compound & case & functional & remark & result \\
\hline
H⁺ release by C$_{9}$H$_{8}$NO⁺ in water to form its conjugate base C$_{9}$H$_{7}$NO & ligand, in any protonation state: 8-hydroxyquinolinate & r²SCAN-D4/SMD//B3LYP-D4 with no outer waters and a literature proton hydration energy & the same calculation in ωB97M-V/SMD missed its lab check; the method's mean absolute error on like measurements is 3.4 log units & pKa at 25 °C 3.6 \\
protolytic equilibrium [Ir(OH)$_{3}$(H$_{2}$O)$_{3}$] ⇌ [Ir(OH)$_{4}$(H$_{2}$O)$_{2}$]⁻ + H⁺ in aqueous medium & - & LC-ωPBE-D3(BJ)/SMD//B3LYP-D4 with no outer waters and a literature proton hydration energy & the same calculation in ωB97M-V/SMD missed its lab check; the method's mean absolute error on like measurements is 4.1 log units & pKa at 25 °C 12.9 \\
the aqueous equilibrium H2SO3 ⇌ HSO3⁻ + H⁺ & ligand, in any protonation state: sulfite & PBE0-D3(BJ)/SMD//B3LYP-D4 with no outer waters and a literature proton hydration energy & the same calculation in ωB97M-V/SMD missed its lab check; the method's mean absolute error on like measurements is 3.8 log units & pKa at 25 °C -0.4 \\
dissociation of [VOF(OH)(H$_{2}$O)$_{3}$]⁺ into [VOF(OH)$_{2}$], 2 H$_{2}$O and H⁺ in aqueous solution & - & ωB97M-V/SMD//B3LYP-D4 with 12 explicit outer waters plus a DLPNO-CCSD(T) correction found without them & the same calculation in ωB97M-V/SMD missed its lab check; the method's mean absolute error on like measurements is 1.9 log units; a large T1 diagnostic; a species often fell apart among outer waters & pKa at 25 °C 1.9 \\
deprotonation of [MoCl(H$_{2}$O)$_{5}$]²⁺ in water to give [MoCl(OH)(H$_{2}$O)$_{4}$]⁺ and H⁺ & - & r²SCAN-D4/SMD//B3LYP-D4 with 12 explicit outer waters & the same calculation in ωB97M-V/SMD missed its lab check; the method's mean absolute error on like measurements is 2.6 log units & pKa at 25 °C 2.6 \\
deprotonation of [In(NO$_{3}$)(H$_{2}$O)$_{5}$]²⁺ in water to give [In(NO$_{3}$)(OH)(H$_{2}$O)$_{4}$]⁺ and H⁺ & ligand, in any protonation state: nitrate & PBE0-D3(BJ)/SMD//B3LYP-D4 with no outer waters and a literature proton hydration energy & the same calculation in ωB97M-V/SMD missed its lab check; the method's mean absolute error on like measurements is 4.1 log units & pKa at 25 °C 1.3 \\
aqueous-phase conversion of [SrCl(H$_{2}$O)$_{7}$]⁺ to [SrCl(OH)(H$_{2}$O)$_{5}$] with release of H$_{2}$O and H⁺ & - & PBE0-D3(BJ)/SMD//B3LYP-D4 with 12 explicit outer waters & the same calculation in ωB97M-V/SMD missed its lab check; the method's mean absolute error on like measurements is 2.2 log units & pKa at 25 °C 12.5 \\
the aqueous equilibrium [Cr(C6H5N3)(H2O)5]³⁺ ⇌ [Cr(C6H5N3)(OH)(H2O)4]²⁺ + H⁺ & ligand, in any protonation state: benzotriazole & ωB97M-V/SMD//B3LYP-D4 with no outer waters and a literature proton hydration energy & this method missed its lab check; the method's mean absolute error on like measurements is 4.1 log units & pKa at 25 °C -5.4; standard Gibbs energy of reaction at 25 °C -30.7 kJ/mol \\
protolytic equilibrium [Ta(H$_{3}$SiO$_{4}$)(OH)$_{4}$(H$_{2}$O)] ⇌ [TaO(H$_{3}$SiO$_{4}$)(OH)$_{3}$(H$_{2}$O)]⁻ + H⁺ in aqueous medium & ligand, in any protonation state: silicate & PBE0-D3(BJ)/SMD//B3LYP-D4 with 12 explicit outer waters & the same calculation in ωB97M-V/SMD missed its lab check; the method's mean absolute error on like measurements is 2.2 log units & pKa at 25 °C 6.4 \\
the aqueous equilibrium [Cu(C3H3O4)(H2O)4]⁺ ⇌ [Cu(C3H2O4)(H2O)3] + H2O + H⁺ & ligand, in any protonation state: malonate & ωB97M-V/SMD//B3LYP-D4 with no outer waters and a literature proton hydration energy & this method missed its lab check; the method's mean absolute error on like measurements is 4.1 log units & pKa at 25 °C -3.5; standard Gibbs energy of reaction at 25 °C -20.2 kJ/mol \\
the aqueous equilibrium [Fe(C6H5N3)(H2O)5]³⁺ ⇌ [Fe(C6H5N3)(OH)(H2O)4]²⁺ + H⁺ & ligand, in any protonation state: benzotriazole & PBE0-D3(BJ)/SMD//B3LYP-D4 with 12 explicit outer waters & the same calculation in ωB97M-V/SMD missed its lab check; the method's mean absolute error on like measurements is 2.2 log units; a structure keeps a stray imaginary mode & pKa at 25 °C 0.7 \\
the aqueous equilibrium [Sb(C2H4NO2)(OH)2(H2O)] ⇌ [Sb(C2H4NO2)(OH)3]⁻ + H⁺ & ligand, in any protonation state: glycinate & r²SCAN-D4/SMD//B3LYP-D4 with no outer waters and a literature proton hydration energy & the same calculation in ωB97M-V/SMD missed its lab check; the method's mean absolute error on like measurements is 4.0 log units & pKa at 25 °C 8.9 \\